{"compound": "GdCoGa2", "space_group": "Cmmm, no. 65", "method": "DFT-r2SCAN", "heat of formation [eV atom⁻¹]": -0.5}
{"compound": "SrMgI4", "space_group": "P2/m, no. 10", "method": "r²SCAN+rVV10", "electron effective mass me* along the b direction [m_e]": 0.29, "electron effective mass along c [m_e]": 0.38, "conduction-band effective mass along a [m_e]": 0.68}